Within r2SCAN, Ba2PtAuZn6 [Fm-3m] is found to have a Zn NQR frequency ν_NQR (highest line) of 12.3 MHz. K2LiAlCl6 (potassium lithium aluminum chloride) [Fm-3m] was studied in r2SCAN, where its Cl NQR frequency ν_NQR (highest line) equals 11.2 MHz. Within r2SCAN+U, BiCu3Ni4O12 [Im-3] is found to have an O NQR frequency ν_NQR (highest line) of 2.43 MHz. Within r2SCAN+rVV10, Rb2AgScI6 (rubidium silver scandium iodide) [Fm-3m] is found to have an I NQR frequency ν_NQR (highest line) of 136 MHz. Within r2SCAN+rVV10, Cs2CdGeCl6 [Fm-3m] is found to have a Cl NQR frequency ν_NQR (highest line) of 12.5 MHz. Within r2SCAN, LiYPtGe2 (lithium yttrium platinum germanide) [I-4m2] is found to have a Ge NQR frequency ν_NQR (highest line) of 3.06 MHz. Within r2SCAN, SrMgZn2Al2 intermetallic [P-3m1] is found to have an Al NQR frequency ν_NQR (highest line) of 2.57 MHz. Ba2SrWO6 (barium strontium tungsten oxide) [Fm-3m] was studied in r2SCAN, where its O NQR frequency ν_NQR (highest line) equals 0.205 MHz.